Simulation summary

1. Zr2Ti2IrCu (space group P4/mmm), 1 + 1 superlattice: MACE-MPA-0 (machine-learned potential) elastic stiffness c44 66.46 GPa, highest Gamma-point phonon wavenumber of the calculated cell 247.1 cm⁻¹, isotropic Poisson ratio (VRH) 0.349, longitudinal wave velocity of the polycrystalline aggregate 4.893 km/s, polycrystalline transverse sound velocity 2.354 km/s, Debye temperature (elastic) 304.6 K